Simulation summary

Crystal, Symmetry, System, Theory, Remark, Conduction-band effective mass [mₑ]
YScIn2N4, "Cm, #8", -, LAK, -, 0.19
BrF3, "Cmc2_1, #36", +1% [001] uniaxial strain, PBEsol+D3, -, 1.55
CuGaW2O8, "C2/c, #15", (100) plane strained biaxially by -2%, r²SCAN, -, 1.74
Ba2PbSn3O9, "P4/mmm, #123", -, PBEsol, -, 0.19
RbV2O5, "Pmmn, #59", -, r²SCAN, doubtful, 6.32
Cd3Zn3S5Se, "Cm, #8", -, PBE, -, 0.14
TlInTe5, C2, -, PW91, doubtful: the gap is so narrow that the bands may be inverted, 0.17
ZrTi2GeO8, "P2, #3", "+3% [010] uniaxial strain, lateral dimensions fixed", LDA, -, 0.93